First-principles data

When TeS$_{2}$ (tellurium disulfide) [C2] (+2.4% isotropic strain within the (100) plane) is calculated with PET-OMAD-S+D3(BJ) (machine-learned potential) (remark: doubtful: it relaxed to a cell whose proportions differ from the given one's by over 8%), the strain energy E$_{s}$ is 6.094 meV per atom and the average in-plane stress (tensile positive) is 1.452 GPa. When In$_{6}$N$_{5}$As [P31m] is calculated with N12, the formation enthalpy is 0.21 eV per atom.